With PBEsol + Boltzmann transport with a constant mean free path, we obtain for post-perovskite IrNaO3 (r2SCAN-optimized geometry with lattice parameters a < c < b) (remark: not checked against measurements) a transverse orbital magnetoresistance Δρ/ρ (averaged over three axes, with field times mean free path at 100 T nm) of 1.0 %, a transverse orbital magnetoresistance Δρ/ρ (averaged over three axes, with field times mean free path at 1000 T nm) of 33 %, a longitudinal orbital magnetoresistance Δρ/ρ (averaged over three axes, with field times mean free path at 100 T nm) of 1.0 % and a longitudinal orbital magnetoresistance Δρ/ρ (averaged over three axes, with field times mean free path at 1000 T nm) of 23 %.
With HSE06 + Boltzmann transport with a constant mean free path, we obtain for antiperovskite TlSc3C (r2SCAN-optimized geometry) (remark: not checked against measurements; its Fermi surface is small, so slight doping could change this greatly) a transverse orbital magnetoresistance Δρ/ρ (averaged over three axes, with field times mean free path at 100 T nm) of 6.8 %, a transverse orbital magnetoresistance Δρ/ρ (averaged over three axes, with field times mean free path at 1000 T nm) of 260 %, a longitudinal orbital magnetoresistance Δρ/ρ (averaged over three axes, with field times mean free path at 100 T nm) of 1.6 % and a longitudinal orbital magnetoresistance Δρ/ρ (averaged over three axes, with field times mean free path at 1000 T nm) of 12 %.
With PBEsol + Boltzmann transport with a constant mean free path, we obtain for orthorhombic Ru2Lu3Ge3 (space group Cmcm, no. 63) (relaxed using the r2SCAN functional, a the shortest axis and c the longest) (remark: not checked against measurements) a transverse orbital magnetoresistance Δρ/ρ (averaged over three axes, with field times mean free path at 100 T nm) of 1.8 %, a transverse orbital magnetoresistance Δρ/ρ (averaged over three axes, with field times mean free path at 1000 T nm) of 41 %, a longitudinal orbital magnetoresistance Δρ/ρ (averaged over three axes, with field times mean free path at 100 T nm) of 0.66 % and a longitudinal orbital magnetoresistance Δρ/ρ (averaged over three axes, with field times mean free path at 1000 T nm) of 11 %.
Calculations on CsCl-type BeRh (r2SCAN-optimized geometry) with r2SCAN with spin–orbit coupling + Boltzmann transport with a constant mean free path (remark: not checked against measurements) yield a transverse orbital magnetoresistance Δρ/ρ (averaged over three axes, with field times mean free path at 100 T nm) of 0.21 %, a transverse orbital magnetoresistance Δρ/ρ (averaged over three axes, with field times mean free path at 1000 T nm) of 11 %, a longitudinal orbital magnetoresistance Δρ/ρ (averaged over three axes, with field times mean free path at 100 T nm) of 0.036 % and a longitudinal orbital magnetoresistance Δρ/ρ (averaged over three axes, with field times mean free path at 1000 T nm) of 1.5 %.